DFT results

PBEsol run on Sc2GaAlO6 in Cm, monoclinic, uniaxial [100] strain of +1.5% finished: me* = 0.57 m0
LDA run on NaLiTaNbO6 in C2, monoclinic, uniaxial [001] strain of -1.5% (remark: doubtful) finished: me* = 2.82 m0
PBEsol run on LaScAl2O6 in R32, rhombohedral finished: me* = 2.06 m0
optB88-vdW run on ZnCdTe2 in P3m1, trigonal, uniaxial [11-20] strain of -2.25% finished: me* = 0.06 m0
PBE+D3(BJ) run on SnSi5C6 in R3, rhombohedral, biaxially strained by -1.6% in the (0001) plane finished: me* = 0.36 m0
PBE run on Ti2Ni2GaP in R3m, rhombohedral finished: me* = 0.99 m0
PBE run on HfZrTi2O8 in C222, orthorhombic finished: me* = 0.73 m0
GFN1-xTB (tight binding) run on W4S3Se5 in P3m1, trigonal, biaxially strained by +2% in the (0001) plane finished: me* = 0.63 m0
PBEsol run on Sr2HfTiO6 in P4/mmm, tetragonal, P = 15 GPa finished: me* = 0.57 m0
rev-vdW-DF2 run on PbCdSSe in R3m, rhombohedral, biaxially strained by +3% in the (0001) plane (remark: doubtful) finished: me* = 0.15 m0
mBJ run on Cd3SO6 in P21/m, monoclinic finished: me* = 0.40 m0
PBE run on Sr2PdTeO6 in I4/m, tetragonal finished: me* = 1.21 m0
PBEsol run on CdS in P63mc, hexagonal finished: me* = 0.11 m0 [lab value: CdS (phase not stated): electron mass = 0.2 m_e (isotropic)]
WC run on ScAlN2 in P4/mmm, tetragonal, biaxially strained by -1.6% in the (110) plane finished: me* = 0.21 m0
PBE run on Zn2GeSiN4 in Pc, monoclinic, biaxially strained by +1% in the (100) plane finished: me* = 0.24 m0
PW91 run on Ba3ZrTi2O9 in Pmm2, orthorhombic finished: me* = 0.69 m0
PBEsol run on InAlN2 in P3m1, trigonal finished: me* = 0.14 m0
r²SCAN run on Cs2Ag2TiSe4 in P42/mcm, tetragonal, at the lattice parameters of Cs2Ag2TiS4 finished: me* = 0.83 m0
LDA run on Li3LaPAs in P3m1 finished: me* = 0.29 m0
PBE+D3(BJ) run on MgIn2SiO6 in P-6m2, hexagonal finished: me* = 0.20 m0
PBEsol run on Sc2GaN3 in Immm, orthorhombic finished: me* = 0.38 m0
PBE run on Zr2HfO6 in P-3m1, trigonal, P = 5 GPa finished: me* = 0.89 m0
PBE run on Sc2AsPO8 in I-4m2, tetragonal, uniaxial [100] strain of +3% (remark: doubtful) finished: me* = 0.90 m0
LAK run on Mg2Zn2S3Se in P3m1, trigonal (remark: doubtful: the cell isn't fully relaxed) finished: me* = 0.24 m0